DFT results

Calculations on t-phase Hf0.5Zr0.5O2 (space group P42/nmc) with 3.12 cation% Al and 3.12 cation% P (zero stress, one Hf15Zr15AlPO64 special quasirandom structure (SQS)) with r2SCAN+rVV10 (remark: this method missed its lab check; the tetragonal cell is distorted, and is tetragonal only on average) yield a ΔE vs. Pca2_1 of -30.1 meV per formula unit.
With PBEsol on HSE06 geometries, we obtain for an O vacancy with added 2 F (charge 0; 1.4 Å into the amorphous HfO2 from the interface; nearest its centre are F at 0.8 Å, F at 1.6 Å and Hf at 1.9 Å) in a stack of amorphous HfO2 on amorphous InGa3Zn2O8 (remark: atoms' shifts narrowly missed their lab check; one small model of the interface; includes a wider rearrangement of the stack) a defect-induced initial-state Hf 4f core-level shift for one atom 1.9 Å from the defect center of 0.13 eV, a defect-induced initial-state Hf 4f core-level shift for one atom 2.0 Å from the defect center of 0.25 eV, a defect-induced initial-state Zn 2p core-level shift for one atom 2.1 Å from the defect center of -0.27 eV, a defect-induced initial-state O 1s core-level shift for one atom 2.3 Å from the defect center of -0.08 eV, a defect-induced initial-state O 1s core-level shift for one atom 2.5 Å from the defect center of -0.04 eV and a defect-induced initial-state O 1s core-level shift for one atom 2.8 Å from the defect center of 0.10 eV.
Calculations on a defect pair of Sc substituting for Hf and N substituting for O (ScHf–NO) in monoclinic HfO2 (#14) (S = 1/2 center of charge +1 and roughly C1 symmetry, on the O site coordinated by 3 Hf at 2.08 Å on average) with HSE06 hybrid DFT yield an integrated spin density summed over all Hf sites of 0.01 electrons, an integrated spin density summed over all N sites of 0.79 electrons, an integrated spin density summed over all O sites of 0.20 electrons and an integrated spin density summed over all Sc sites of 0.00 electrons.
With DFT (PBEsol), we obtain for the band of the Si-B stretch of BH3 bonded to Si (one mode per cell) at the reacting site after the step B2H6(g) → BH3* + BH3(g) (at an adatom and the nearest rest atom (bare Si and bare Si)) on clean Si(111)-2×2 with adatoms (1.5 nm² cell) (remark: not checked against measurements; the product may have lower forms) an IR intensity per cell from the dynamic dipole normal to the surface of 4.4 km/mol.
Calculations on a B atom (bonded to 3 H, and to O of the surface) of intact adsorbed BH3 on α-cristobalite SiO2(101) surface with 2.4 OSi(CH3)3 and 2.4 OH groups per nm² (coverage 0.61 × 10¹⁴ cm⁻²) with HSE06 ΔSCF on r2SCAN+rVV10 geometries (remark: its lab check passed, but had no case like this; one of several forms of this termination; at best metastable, as a reacted form is lower) yield an EB(B 1s) (adsorbate-free surface E_vac = 0, calibrated to one experimental line) of 193.86 eV.
Calculations on the reaction OH* + H2S → SH* + H2O (surface group's replacement) on β-Ga2O3(010), hydroxylated, terminal OH 5.8 nm⁻², bridging OH 5.8 nm⁻² (surface supercell of 1.37 nm²) with r2SCAN+rVV10 yield a zero-point energy correction to the activation energy from the adsorbed state of -0.07 eV, a ΔE_ZPE of the TS with respect to the separated reactants of 0.01 eV, a ZPE contribution to the adsorption energy of the precursor state before reaction of 0.08 eV and a zero-point vibrational energy (ZPVE) correction to the reaction energy between separated reactants and separated products of 0.05 eV.
Calculations on a 4-atom Mg cluster on monolayer 1T-HfS2 (lowest form found, unreacted with the surface) with DFT (PBEsol) (remark: the same calculation in r2SCAN+rVV10 missed its lab check; the flat form isn't level) yield a binding energy per atom relative to isolated adatoms (positive = bound) of -0.30 eV, a binding energy of one atom to the rest of the adsorbed cluster, relative to an isolated adatom (positive if bound) of -0.50 eV, an E/atom above the bulk metal of 0.26 eV, a binding energy per atom relative to free atoms (positive = bound) of 1.45 eV and a dissociation energy into adsorbed 2-atom and 2-atom clusters of -0.15 eV.
With ωB97M-V//PBE0-D3(BJ), we obtain for the gas-phase reaction Ru(CO)5 → Ru(CO)4 + CO (remark: this method missed its lab check) a G(products) − G(reactants) at 700 K and 1 bar of 9 kJ mol⁻¹.
Calculations on a (001) superlattice of perovskite BaTiO3 and BaSnO3 (2 and 2 cation planes in turn, stress-free) with DFT-LDA (remark: not checked against measurements) yield a ΔE vs. 0.5 BaTiO3 (perovskite) + 0.5 BaSnO3 (perovskite) of 17.2 meV per formula unit.
Calculations on a single Zr adatom on Au(100) with transition-state theory on PBEsol with r2SCAN+rVV10's prefactor (remark: the same calculation in r2SCAN+rVV10 missed its lab check on barriers; the adatom is metastable, as it's lower once it enters or rearranges the surface) yield a per-path rate constant for hopping in the lowest-barrier direction at 25 °C of 8.9e-12 s⁻¹, a per-path rate constant for hopping in the lowest-barrier direction at 100 °C of 5.1e-07 s⁻¹, a per-path rate constant for hopping in the lowest-barrier direction at 250 °C of 0.13 s⁻¹ and a per-path rate constant for hopping in the lowest-barrier direction at 400 °C of 140 s⁻¹.
Calculations on a freestanding (001)-oriented ZrO2 thin film 6 cation layers thick, cut from the ferroelectric orthorhombic Pca2_1 phase (polar axis: c, cell: 1×2 (53 Å²), adsorbates per cell: 2 OH⁻ on the positive face and 2 H⁺ on the negative, doping per cell: 1 Ge_Zr, dopant position: outermost cation layer of the positive face) with r2SCAN+rVV10 (remark: not checked against measurements) yield an average change in bond vectors upon doping, cation layer 1 counted from the polarization-positive face of 0.15 Å, an average change in bond vectors upon doping, cation layer 2 counted from the polarization-positive face of 0.07 Å, an average change in bond vectors upon doping, cation layer 3 counted from the polarization-positive face of 0.02 Å, an average change in bond vectors upon doping, cation layer 4 counted from the polarization-positive face of 0.01 Å, an average change in bond vectors upon doping, cation layer 5 counted from the polarization-positive face of 0.00 Å and an average change in bond vectors upon doping, cation layer 6 counted from the polarization-positive face of 0.00 Å.
With r2SCAN meta-GGA, we obtain for an In atom (bonded to 6 O; 3.90 Å from the defect) at an O vacancy holding one H (charge -1; as H on metal; the missing O was bonded to 2 In and 2 Zn; nearest metals Zn at 2.1 Å, Zn at 2.2 Å, In at 2.5 Å, In at 2.5 Å and In at 3.2 Å) in amorphous In-Zn oxide (In:Zn = 2:1) (remark: such values missed their lab check, which had only other elements; a learned potential made the glass; the structure isn't a minimum in HSE06; it may ionize in a larger cell; metals trap two of the electrons, and in HSE06 such forms are almost never as stable as charge +1; includes a lasting rearrangement of the glass) a ¹¹⁵In quadrupole coupling C_Q (eQV_zz/h) of 185 MHz and a quadrupolar asymmetry parameter ηQ of 0.47.
Calculations on the reaction Zr(OCH3)3* + F* + CH3OH(g) → Zr(OCH3)4* + HF(g) at the added Zr atom (originally bonded to 6 F) on β-ZrF4(100) with one extra ZrF4 unit (cell area 1.54 nm²) with HSE06-D3(BJ)//r2SCAN+rVV10 (remark: not checked against measurements) yield a ΔE_rxn for the ligand-uptake step of 0.23 eV.
With r2SCAN+rVV10, we obtain for a free-standing (211) film of 5 cation layers cut from antipolar orthorhombic (Pbca) ZrO2 (indexed on a 10.1 × 5.3 × 5.1 Å cell, at -3% biaxial strain, bare) (remark: not checked against measurements) a γ_surf (mean of both faces, relative to the equally strained crystal) of 1.31 J/m², an energy difference ΔE relative to the undeformed monoclinic (P21/c) bulk crystal of 454.9 meV per cation, an energy of the bulk counterpart under the same strain above the strain-free bulk P21/c phase of 104.2 meV per cation and an abs(E_vac(top face) − E_vac(bottom face)) of 0.00 eV.
With PBE0-D3(BJ)//ωB97X-D3(BJ), we obtain for the post-abstraction complex for RhH(PF3)4 + NH2 → Rh(PF3)4 + NH3 (gas phase) (spin doublet) (remark: not checked against measurements) a H(298 K) − ΣH(free reactants, 298 K) of -167.1 kJ mol⁻¹.
With HSE06 ΔSCF on r2SCAN+rVV10 geometries, we obtain for an O atom (in C4H10AlO; bonded to C and Al, and to La of the surface; accepting 2 H bonds from O) of the adsorbed product of the step O-H* + AlMe2(OiPr) → O-AlMe(OiPr)* + CH4 on hydroxylated (0001) surface of hexagonal La2O3 with 10.0 OH groups per nm² (coverage 0.83 × 10¹⁴ cm⁻²) (remark: its lab check passed, but had no case like this; one of several forms of this termination; the surface is metastable, as it has a lower form; the substrate's O line converged slowly; the product may have lower forms; a little less sure, as it converged slowly) an oxygen 1s core-electron binding energy shift (ΔCEBE) from the same level in the substrate of 2.99 eV.